Simulation summary

Fe2VCSn in No. 123 by LAK (remark: not the ground state) -> N(E) within ~0.2 eV of EF 0.629 states/eV per atom, spin polarization P close to the Fermi level -70.56 %, maximum local spin moment 2.613 μB
Co7Ni2Cu in P3m1 by PBEsol -> N(E) within ~0.2 eV of EF 0.869 states/eV per atom, spin polarization P close to the Fermi level -63.47 %, maximum local spin moment 1.589 μB
Pt5Cu in No. 189 by rev-vdW-DF2 -> N(E) within ~0.2 eV of EF 1.617 states/eV per atom
Ba4RhAg3 in No. 166 by mBEEF -> N(E) within ~0.2 eV of EF 0.587 states/eV per atom
Ru3Ir in No. 25 by r2SCAN -> N(E) within ~0.2 eV of EF 0.786 states/eV per atom, average electron speed at the Fermi level 5.993 10⁵ m/s
Ca2Au3Ga in R-3m, on the lattice of Ca2Pd3Ga by HSE06 -> N(E) within ~0.2 eV of EF 0.334 states/eV per atom, Voigt–Reuss–Hill shear modulus 36.75 GPa, modulus of elasticity (Hill average) 100.1 GPa, stiffness matrix element C11 164.5 GPa, stiffness matrix element C12 89.37 GPa, stiffness matrix element C13 96.29 GPa
V6CoPd in Pm-3 by AM05 -> N(E) within ~0.2 eV of EF 1.307 states/eV per atom
CoPt2Pd in No. 123 by PBEsol+SOC -> N(E) within ~0.2 eV of EF 1.101 states/eV per atom, maximum local spin moment 1.899 μB, maximum absolute m_orb over all atomic sites 0.056 μB
Ba2IrRuIn4 in No. 38 by r2SCAN -> N(E) within ~0.2 eV of EF 0.608 states/eV per atom
WNb2Ge2Si4 in No. 12 by PBEsol -> N(E) within ~0.2 eV of EF 0.271 states/eV per atom
Y3PSb2 in P-3m1, -0.75% biaxial strain in the (0001) plane by rev-vdW-DF2 -> N(E) within ~0.2 eV of EF 0.176 states/eV per atom
La2Al2Pb3Ge in No. 156, +1.6% uniaxial strain along [11-20] by PBEsol -> N(E) within ~0.2 eV of EF 0.549 states/eV per atom, ΔE vs. the undeformed cell 0.762 meV atom⁻¹, uniaxial stress (tension positive) 0.663 GPa
VTe2 in P63mc by rev-vdW-DF2 -> N(E) within ~0.2 eV of EF 0.662 states/eV per atom, spin polarization P close to the Fermi level -0.62 %, maximum local spin moment 0.799 μB, MAE per atom (> 0 for easy axis) -0.183 meV atom⁻¹, MAE density (easy axis if positive) -1.166 MJ/m³, orbital part of the moment on the most strongly magnetic element -0.014 μB
TiAuAg in No. 107 by PBEsol -> N(E) within ~0.2 eV of EF 0.599 states/eV per atom, average electron speed at the Fermi level 2.179 10⁵ m/s, spin polarization P close to the Fermi level 30.10 %, maximum local spin moment 0.315 μB
Ti2Si in I4/mcm, on the lattice of Ti2Ge by LDA (VWN) -> N(E) within ~0.2 eV of EF 0.624 states/eV per atom
CuAg2O in No. 12 by vdW-DF3-opt1 -> N(E) within ~0.2 eV of EF 0.272 states/eV per atom
ScCuPb in No. 186 by WC -> N(E) within ~0.2 eV of EF 0.208 states/eV per atom
Zr5Pt4Au in P4/mmm by PBEsol -> N(E) within ~0.2 eV of EF 0.891 states/eV per atom
HfTaS2Te2 in No. 156 by HSE06 -> N(E) within ~0.2 eV of EF 0.430 states/eV per atom
AgCu2SbSe4 in No. 121 by r2SCAN -> N(E) within ~0.2 eV of EF 0.096 states/eV per atom, Voigt–Reuss–Hill shear modulus 18.66 GPa, modulus of elasticity (Hill average) 50.71 GPa, stiffness matrix element C11 75.23 GPa, stiffness matrix element C12 53.07 GPa, stiffness matrix element C13 51.90 GPa
Ti3TaC2N2 in No. 166, +0.75% biaxial strain in the (10-10) plane by r2SCAN -> N(E) within ~0.2 eV of EF 0.342 states/eV per atom
NiAl3 (nickel trialuminide) in No. 47, +0.8% biaxial strain in the (001) plane by PBEsol -> N(E) within ~0.2 eV of EF 0.402 states/eV per atom, average electron speed at the Fermi level 7.628 10⁵ m/s, ΔE vs. the undeformed cell 0.783 meV atom⁻¹, average of the two in-plane principal stresses (tension taken as positive) 0.466 GPa
V2GaC in No. 194, -1.2% biaxial strain in the (10-10) plane by HSE06 -> N(E) within ~0.2 eV of EF 0.414 states/eV per atom, ΔE vs. the undeformed cell 4.586 meV atom⁻¹, average of the two in-plane principal stresses (tension taken as positive) -5.407 GPa
AlW4 in No. 87 by r2SCAN -> N(E) within ~0.2 eV of EF 0.442 states/eV per atom, Voigt–Reuss–Hill shear modulus 136.2 GPa, modulus of elasticity (Hill average) 349.4 GPa, stiffness matrix element C11 439.8 GPa, stiffness matrix element C12 156.8 GPa, stiffness matrix element C13 196.2 GPa
Li2NbO3 in No. 71 by OFR2 -> N(E) within ~0.2 eV of EF 0.228 states/eV per atom
Hf8Ni in No. 139, on the lattice of Ta8Ni by PBEsol -> N(E) within ~0.2 eV of EF 1.209 states/eV per atom
NdPd2Ge2 in I4/mmm by r2SCAN -> N(E) within ~0.2 eV of EF 0.831 states/eV per atom, spin polarization P close to the Fermi level 29.93 %, maximum local spin moment 3.222 μB
BAlPSb in P-4m2 by TASK -> N(E) within ~0.2 eV of EF 0.092 states/eV per atom
VNb in No. 25 by BEEF-vdW -> N(E) within ~0.2 eV of EF 1.726 states/eV per atom
LuN2 in Fm-3m, on the lattice of NpN2 by HSE06 -> N(E) within ~0.2 eV of EF 0.878 states/eV per atom, average electron speed at the Fermi level 4.897 10⁵ m/s, stiffness matrix element C12 426.4 GPa, stiffness matrix element C44 45.24 GPa
Ti5TaSb2 in P-4m2, +1% uniaxial strain along [001] by AM05 (remark: doubtful: the average over energy may be far from the value at the Fermi level itself, and can even change the other way) -> N(E) within ~0.2 eV of EF 1.570 states/eV per atom
Pb2CrWO6 in No. 225, +1.6% uniaxial strain along [110], other dimensions held by PBEsol -> N(E) within ~0.2 eV of EF 0.204 states/eV per atom, spin polarization P close to the Fermi level -93.31 %, maximum local spin moment 2.321 μB, ΔE vs. the undeformed cell 2.265 meV atom⁻¹, uniaxial stress (tension positive) 4.254 GPa